6H-perovskite Ba3MgIr2O9
functional: DFT-r2SCAN
formation energy per atom: -2.15 eV atom⁻¹